First-principles data

## LaYSb$_2$Te$_2$ (P4mm, No. 99)
r2SCAN+rVV10 results
magnetic moment: 0.00 μB/atom

## magnesium hydroxybromide (Mg(OH)Br) (P6$_3$mc, No. 186)
r2SCAN+rVV10 results
formation energy: -1.81 eV/atom

## YWN3 (C2/c)
HSE06 results
magnetic moment: 0.00 μB/atom

## FeAu$_2$RhO$_4$(0001) (R$\bar{3}$m, No. 166)
r2SCAN+U results
remark: may be polar
surface energy: 1.16 J/m2

## MgZnS$_2$ (P$\bar{4}$m2, No. 115), temperature: 300
r²SCAN results
lattice thermal conductivity in its best direction at 300 K by the Boltzmann equation in r2SCAN: 18.83 W/(m K)
mean lattice thermal conductivity with one isotope of each element at 300 K by the Boltzmann equation in r2SCAN: 18.50 W/(m K)
share of the heat-carrying phonons' scattering that is by four-phonon collisions at 300 K by the Boltzmann equation in r2SCAN: 9.3 %
free path beyond which half of the heat is carried at 300 K by the Boltzmann equation in r2SCAN: 96.2 nm
lattice thermal conductivity along a at 300 K by the Boltzmann equation in r2SCAN: 18.83 W/(m K)
lattice thermal conductivity along b at 300 K by the Boltzmann equation in r2SCAN: 18.83 W/(m K)

## MoSiP$_3$ (P$\bar{3}$m1, No. 164), temperature: 300
Boltzmann equation in r2SCAN+rVV10 results
mean lattice thermal conductivity at 300 K by the Boltzmann equation in r2SCAN: 51.19 W/(m K)
lattice thermal conductivity in its worst direction at 300 K by the Boltzmann equation in r2SCAN: 2.12 W/(m K)
ratio of the lattice thermal conductivity in r2SCAN with dispersion forces at 300 K in the best direction to that in the worst: 35.8
mean width of the phonons, as a share of their frequency, in r2SCAN with dispersion forces at 300 K: 0.2 %
share of the lattice thermal conductivity that is tunnelling between modes at 300 K by the Boltzmann equation in r2SCAN: 0.00 %

## MgBe$_3$Te$_4$ (I$\bar{4}$2m, No. 121), temperature: 300
Boltzmann equation in r2SCAN results
mean lattice thermal conductivity at 300 K by the Boltzmann equation in r2SCAN: 19.07 W/(m K)
lattice thermal conductivity in r2SCAN at 300 K in the worst direction: 18.0 W/(m K)
ratio of the best direction's lattice thermal conductivity to the worst's at 300 K by the Boltzmann equation in r2SCAN: 1.09
mean width of the phonons, as a share of their frequency, at 300 K by the Boltzmann equation in r2SCAN: 0.61 %
share of the lattice thermal conductivity that is tunnelling between modes at 300 K by the Boltzmann equation in r2SCAN: 0.42 %

## CuNi$_3$O$_4$ (Cmmm, No. 65)
r2SCAN+U results
bulk modulus: 195 GPa